Simulation summary

Calculations on ordered Mg0.5Cd0.5Te (space group Cm, #8) with DFT (PBEsol) yield a mean separation ⟨d⟩ between cadmium and its 4 closest neighbors of 2.814 Å and a mean separation ⟨d⟩ between magnesium and its 4 closest neighbors of 2.788 Å.